First-principles data

## reaction Al(C2H5)2(Cp)* → Al(C2H5)(Cp)* + C2H5* on Al-terminated Al3Ti(110)
harmonic transition-state theory on rev-vdW-DF2 results
remark: this method missed its lab check on barriers; the barrier may be far too high, as the path may not begin at the reactant's lowest pose; the saddle is mainly another motion than the bond's breaking
log10(kf/s⁻¹) at 200 °C: 6.8
log10(kf/s⁻¹) at 300 °C: 8.0
log10(kf/s⁻¹) at 400 °C: 8.8
300 °C reverse rate constant per site at unit coverages, log10(k/s⁻¹): 4.2
log10 of the reactive sticking coefficient at 300 °C: -1.3

## half-monolayer (2×1) phase of O in triply coordinated sites on Mo(110), surface Mo atom (bonded to O and 10 Mo, and to Cl of the adsorbate; 1.1 Å below the adsorbate-free surface's top heavy atom; one of 2 alike) beside reacted SiHCl3 (split into Cl2HSi (on O) and Cl (on Mo)), coverage 0.89 per nm²
RPBE ΔSCF on r2SCAN+rVV10 geometries results
remark: its lab check passed, but had no case like this; other products may be lower
binding energy of the Mo 3d5/2 photoemission line (zero at the Fermi level, calibrated using one measured line): 228.06 eV
molybdenum 3d5/2 core-electron binding energy shift (ΔCEBE) from the same level in the substrate: 0.16 eV

## Si(100)-(2×1), with one H on each dimer atom, after adsorbing 3.4 HCl per nm², 1.18 nm² cell
r2SCAN+rVV10 results
remark: a rebuilt layer, which a real surface needn't reach
mean QTAIM (Bader) atomic charge of added Cl bonded to 1 Si: -0.77 e
mean length of the Cl-Si bonds formed by added Cl with Si coordination number 1: 2.057 angstrom

## clean copper (111) surface, MoOCl4 adsorbed, 0.88 nm² cell
RPBE//r2SCAN+rVV10 results
remark: not checked against measurements
molecular ΔE_ads (negative for binding): -0.35 eV